First-principles data

Crystal	Theory	Remark	Migration energy of the substitutional germanium–iridium vacancy complex along [1-10] [eV]	Migration energy of the substitutional germanium–iridium vacancy complex along [33-2] [eV]
Ge diffusing along the Σ11 (113)[1-10] STGB of fcc Ir	DFT-PBEsol	the same calculation in r2SCAN missed its lab check	1.61	2.47